First-principles data

At the GAM level, CsBe2I5 [C2] shows a calculated smallest direct gap of 3.841 eV.
According to hybrid DFT (HSE06), cadmium selenide [P3$_{1}$21] (remark: doubtful) has a calculated smallest direct gap of 1.214 eV. When CdSe (P63mc) is measured, the band gap is 1.7 eV (300 K).
According to optB88-vdW, TiPdGe [P-62m] (+2.4% uniaxial strain along [0001], other dimensions held) has a density of states within about 0.2 eV of the Fermi level of 0.598 states/eV per atom.
According to LAK, KSrGeO3F [P-6m2] (remark: doubtful) has a hole mass (harmonic mean over directions) of 1.601 m_e.
According to DFT (r2SCAN), HgMgSeTe [Pmn21] has an electron effective mass of 0.11 m_e.
According to DFT (PBEsol), NiPtBi2O8 [P2/m] has a magnetic moment of 0.11 μB/atom.
At the PET-OMat-S (machine-learned potential) level, PbGe14Si [P3m1] shows a formation energy of 0.07 eV/atom.
According to r2SCAN+rVV10, TiCoSi [F-43m] has a formation energy of -0.55 eV/atom.